Calculated properties

## amorphous InGaZnO4 of low density (5.24 g/cm³), O atom (bonded to 2 In and 2 Zn; 2.90 Å from the defect) at an O vacancy (charge 0; the missing O was bonded to 2 In and 1 Zn; nearest metals In at 1.6 Å, In at 1.7 Å, Zn at 2.2 Å, Ga at 3.2 Å and Zn at 3.3 Å)
HSE06 on r²SCAN geometries results
remark: such values missed their lab check; a learned potential made the glass
quadrupole coupling C_Q of ¹⁷O: -1.61 MHz